Computed values

MoO2Br on Mo(321) was studied in rev-vdW-DF2 (remark: some starts fell apart, so it may be short-lived), where its shortest bond from adsorbate Mo to surface Mo equals 2.49 Å, its d(Br_ads–Mo_surf), shortest equals 2.68 Å, its d(O_ads–Mo_surf), shortest equals 1.99 Å, its length of the Mo–Br bond in the adsorbed state equals 2.64 Å and its longest Mo-O bond length in the adsorbate equals 2.07 Å.